Relaxed structures from a DFT study of gaseous Fe(acac)3; name: tris(acetylacetonato)iron

They can include metastable forms and fragments. An ion may have rearranged or come apart. Learned potentials proposed many of the starting structures.

The neutral form of Fe(acac)3 (15 C, 1 Fe, 21 H and 6 O atoms, sextet), relaxed in ωB97X-D3(BJ):
43
pbc="F F F"
Fe 0.011 0.313 -0.092
C 2.675 3.554 -1.111
C 1.365 2.821 -0.947
O 1.457 1.651 -0.46
C 0.164 3.445 -1.325
C -1.1 2.844 -1.194
C -2.337 3.597 -1.62
O -1.308 1.68 -0.728
H 3.334 2.961 -1.765
H 3.167 3.625 -0.129
H 2.546 4.56 -1.533
H 0.214 4.454 -1.735
H -3.015 3.684 -0.757
H -2.861 3.01 -2.389
H -2.108 4.598 -2.011
C -0.1 0.686 4.183
C -0.477 0.166 2.818
O -0.081 0.873 1.838
C -1.232 -1.015 2.705
C -1.725 -1.508 1.482
C -2.633 -2.715 1.473
O -1.48 -1.005 0.343
H -0.474 1.716 4.288
H -0.496 0.065 4.998
H 0.998 0.729 4.252
H -1.518 -1.532 3.621
H -2.814 -3.118 2.478
H -2.18 -3.491 0.838
H -3.592 -2.434 1.011
C 2.362 -3.206 0.743
C 1.552 -2.224 -0.069
O 1.381 -1.087 0.469
C 1.061 -2.601 -1.333
C 0.4 -1.717 -2.204
C 0.024 -2.174 -3.592
O 0.092 -0.515 -1.926
H 2.484 -4.175 0.241
H 1.867 -3.351 1.716
H 3.353 -2.768 0.944
H 1.277 -3.608 -1.689
H 0.347 -3.203 -3.802
H -1.069 -2.102 -3.702
H 0.472 -1.489 -4.328

The cation of Fe(acac)3 (15 C, 1 Fe, 21 H and 6 O atoms, charge +1, triplet), relaxed in ωB97X-D3(BJ):
43
pbc="F F F"
Fe -0.055 -0.033 0.318
C -2.2 -1.927 -2.668
C -1.947 -1.159 -1.404
O -0.72 -1.141 -1.028
C -2.995 -0.56 -0.696
C -2.827 -0.023 0.586
C -4.003 0.411 1.409
O -1.692 0.113 1.171
H -1.553 -1.534 -3.466
H -1.917 -2.979 -2.505
H -3.251 -1.876 -2.979
H -4.005 -0.641 -1.095
H -3.894 1.48 1.648
H -4.955 0.242 0.891
H -3.996 -0.14 2.362
C -0.73 2.874 -2.55
C -0.016 1.759 -1.846
O -0.507 1.448 -0.702
C 1.116 1.149 -2.397
C 1.909 0.262 -1.661
C 3.218 -0.245 -2.188
O 1.609 -0.153 -0.484
H -0.299 3.08 -3.537
H -1.794 2.613 -2.653
H -0.674 3.781 -1.928
H 1.463 1.472 -3.377
H 4.011 -0.037 -1.455
H 3.152 -1.339 -2.301
H 3.476 0.208 -3.153
C 2.147 1.933 3.216
C 1.554 0.786 2.452
O 0.642 1.111 1.616
C 1.958 -0.536 2.697
C 1.287 -1.632 2.157
C 1.598 -3.034 2.589
O 0.338 -1.547 1.288
H 2.566 2.661 2.505
H 1.344 2.443 3.772
H 2.926 1.605 3.915
H 2.736 -0.714 3.437
H 2.387 -3.064 3.351
H 0.683 -3.499 2.986
H 1.909 -3.618 1.709

The anion of Fe(acac)3 (15 C, 1 Fe, 21 H and 6 O atoms, charge -1, quintet), relaxed in ωB97X-D3(BJ):
43
pbc="F F F"
Fe 0.019 0.364 -0.127
C 2.537 3.997 -0.414
C 1.33 3.086 -0.601
O 1.437 1.94 -0.103
C 0.214 3.599 -1.304
C -0.981 2.88 -1.553
C -2.088 3.58 -2.332
O -1.232 1.704 -1.195
H 3.419 3.512 -0.861
H 2.734 4.107 0.664
H 2.4 4.992 -0.863
H 0.278 4.622 -1.681
H -2.998 3.601 -1.712
H -2.316 2.987 -3.232
H -1.824 4.606 -2.628
C -1.767 0.55 3.857
C -0.783 0.136 2.771
O -0.737 0.891 1.767
C -0.013 -1.032 2.976
C 0.972 -1.504 2.073
C 1.741 -2.767 2.438
O 1.279 -0.975 0.978
H -2.783 0.536 3.431
H -1.733 -0.105 4.74
H -1.55 1.586 4.159
H -0.172 -1.593 3.899
H 1.463 -3.173 3.422
H 2.82 -2.548 2.421
H 1.547 -3.526 1.662
C -2.102 -3.487 -0.175
C -1.196 -2.368 -0.671
O -1.404 -1.237 -0.171
C -0.206 -2.679 -1.634
C 0.684 -1.732 -2.191
C 1.662 -2.201 -3.259
O 0.751 -0.512 -1.895
H -1.903 -4.452 -0.665
H -3.152 -3.2 -0.344
H -1.96 -3.592 0.912
H -0.139 -3.711 -1.986
H 1.532 -3.261 -3.525
H 1.535 -1.578 -4.158
H 2.687 -2.041 -2.889
